DFT results

According to r2SCAN+U shifted to the HSE06 gap, GdV(PO4)2 (space group C2) has a refractive index for 589 nm light polarised parallel to the b-axis of 1.75, a refractive index at 589 nm at 30° to the c axis of 1.78 and a refractive index at 589 nm in a direction 33° from the a axis of 1.84.
According to r²SCAN, Ba3Sr3Mg2 (space group Immm) has a single-crystal elastic constant C11 of 23.0 GPa, a single-crystal elastic constant C12 of 5.0 GPa, a single-crystal elastic constant C13 of 9.2 GPa, a single-crystal elastic constant C22 of 23.2 GPa, a single-crystal elastic constant C23 of 9.9 GPa and a single-crystal elastic constant C33 of 19.2 GPa.